DFT results

Ba4RhBi (C2/c) by r²SCAN -> local magnetic moment on Rh 0.06 μB